First-principles data

Task: estimate the ωB97X-D3(BJ) result for gaseous Zr(GeH3)Cl3 (name: trichloro(germyl)zirconium).
Answer: Zr partial atomic charge (Hirshfeld) 0.57 e, Hirshfeld charge on the germyl ligand -0.10 e and Hirshfeld net atomic charge on each chlorine -0.16 e